Calculations on ZrNH in F-43m with DFT (r2SCAN) yield a calculated direct band gap of 2.267 eV.
With DSH, we obtain for C2CuN3 in Cmcm a calculated direct band gap of 5.736 eV.
Calculations on S4TeZn5 in I-4 with hybrid DFT (HSE06) yield a calculated direct band gap of 2.958 eV.
Calculations on Hg2MgTe4Zn in P3m1 (shear strain of +2.25% between the [11-20] and [0001] directions) with hybrid DFT (HSE06) yield a calculated direct band gap of 0.856 eV, a strain energy Es of 0.713 meV atom⁻¹ and a shear component of the stress tensor of 0.304 GPa.